First-principles data

Calculations on CaAg2F6 (P-1) with r²SCAN+rVV10 yield a one-dimensional r.m.s. amplitude of vibration of silver atoms at 298 K of 0.097 Å, a one-dimensional r.m.s. amplitude of vibration of calcium atoms at 298 K of 0.094 Å and a one-dimensional r.m.s. amplitude of vibration of fluorine atoms at 298 K of 0.112 Å.